{"formula": "NbSi3C2Ge2", "sg": "Amm2, orthorhombic", "case": "at 10 GPa", "xc": "LDA", "density of electronic states g(E) within roughly 0.2 eV on either side of the Fermi level [states/eV per atom]": 0.322}
{"formula": "AlBP2", "sg": "P-3m1, trigonal", "case": "at 1 GPa", "xc": "PBE+D3(BJ)", "calculated VBM–CBM gap [eV]": 0.00}
{"formula": "TiTaAl2", "sg": "Pmmm", "xc": "SevenNet-l3i5 (machine-learned potential)", "formation energy per atom [eV/atom]": -0.35}
{"formula": "CdHgSTe", "sg": "P3m1, trigonal", "xc": "PBEsol+D3", "atomic volume [Å³/atom]": 28.8}